DFT results

TaIrCoAl in R3m, neutral Ir vacancy, 32-atom cell, from the pure elements
functional: PBEsol
ΔE$_f$: 2.7 eV

CaLaPt$_4$Sn$_2$ in P$\bar{6}$m2, No. 187, neutral Ca on the La site, pure-element reservoirs, 32-atom supercell
functional: PBEsol
ΔE$_f$: 0.7 eV

PtCu$_3$ in Pm$\bar{3}$m, No. 221, Ti incorporated on the Pt sublattice, on 1 of 8 sublattice sites
functional: r2SCAN+SOC
remark: doubtful: it includes the strain energy of another functional's geometry
substitution energy E$_{sub}$: 0.5 eV

ε-InSe, Mo incorporated on the In sublattice (site 2 of 2), on 1 of 16 sublattice sites
functional: rVV10
substitution energy E$_{sub}$: 2.6 eV

Ba$_3$Ge$_2$Si$_2$ in Immm, No. 71, neutral Ge interstitial, pure-element reservoirs, 35-atom supercell
functional: r²SCAN
remark: doubtful: two programs disagree under PBEsol
ΔE$_f$: 0.8 eV

As$_2$O$_3$ in P2$_1$, No. 4, ultrathin sheet, 1L
functional: MACE-MPA-0+D3(BJ) (machine-learned potential)
ΔE$_f$: -1.3 eV per atom

(001)-oriented Ti$_4$W surface in P2$_1$/m, No. 11, 13.8 Å thick film
functional: PBEsol
DOS within ~0.2 eV of E$_F$: 1.542 states/eV per atom

Ta$_3$Si$_2$ in P4/mbm, No. 127, neutral interstitial O atom, supercell size: 30 atoms, chemical potential limit: Si-rich
functional: HSE06
remark: doubtful: it includes the strain energy of another functional's geometry
ΔE$_f$: -1.2 eV

BaLa$_2$RuO$_6$ in R$\bar{3}$, No. 148, neutral La-site vacancy, calculated in a cell of 40 atoms
functional: PBEsol
total magnetization of the cell: 11 μ_B
max. atomic spin moment m$_s$: 1.663 μ_B

SnGeSi$_4$ in P3m1, No. 156
functional: PBEsol+SOC
computed occupied-unoccupied gap: 0.000 eV

(001)-oriented Na$_4$LiI$_5$ surface in Immm, No. 71, 11.2 Å thick film
functional: PBEsol
CBM depth below vacuum: 2.4 eV

Sc$_2$ZnVO$_6$ in P1, No. 1, neutral O-site vacancy (site 5 of 6), calculated in a cell of 30 atoms
functional: PBEsol
total magnetization of the cell: 5 μ_B
max. atomic spin moment m$_s$: 1.185 μ_B

Cs$_2$RuO$_2$Cl$_4$ in I4/mmm, No. 139
functional: HISS+SOC
computed band gap: 4.0 eV

RuPSe in P21/c, Te substituting for P, 25% Te
functional: r²SCAN
cell parameter a: 6.083 angstrom
b lattice parameter: 6.036 angstrom
c lattice constant: 6.129 angstrom
doped-site bond distance d$_{avg}$, averaged over the 4 nearest neighbours: 2.549 angstrom
relative change in mean atomic volume: 7.059 %

CuC$_4$N$_6$ in P4$_2$/mnm, No. 136
functional: HSE06
computed band gap: 3.6 eV

(11$\bar{2}$0)-oriented CdSnO$_3$ surface in R3c, No. 161, 11.1 Å thick film
functional: HISS+SOC
IP: 8.1 eV